* Na2PbSnCl6 in R3, -3% [0001] uniaxial strain: DFT-HSE06 calculated band gap 4.35 eV
* Cd6Te5Se in Cm, +2.25% (010) biaxial strain: TPSSh calculated band gap 1.07 eV
* LuTiN2 in R-3m: WC calculated band gap 0.00 eV
* Mg2CoZn2Hg in C2/m: DFT-r2SCAN calculated band gap 0.00 eV
* ordered Sr0.5Ca0.5Bi2O4 in Cm, biaxially strained by +2.4% in the (100) plane, cell otherwise fixed: rVV10 calculated band gap 2.27 eV
* Li2MgBr4 in Cmmm, +2.25% shear strain between [100] and [001]: PBE0 calculated band gap 6.53 eV
* Ti3In in I4/mmm: DFT-HSE06 calculated band gap 0.00 eV
* KAuS in Cmcm: DD-RSH-CAM calculated band gap 3.89 eV
* Rb2ThAu2Te4 in C2/m, lattice fixed to that of K2ThAu2Te4: DFT-HSE06 calculated band gap 1.21 eV
* BaGa2Se2Te2 in Cccm: HISS calculated band gap 2.17 eV
* Nb2Pd in I4/mcm, -2.4% biaxial strain in the (001) plane: WC calculated band gap 0.00 eV
* ZrNbGe in I4/mmm: r2SCAN+SOC calculated band gap 0.00 eV